| compound | symmetry | case | theory | shortest C-Cu distance [Å] |
|---|---|---|---|---|
| copper | Fm-3m, No. 225 | substitutional-interstitial Mn-C pair (Mn on the Cu site), 108-site supercell, 4.05 Å apart, sharing 1 host neighbour, C beside 6 Cu | DFT-r2SCAN | 1.90 |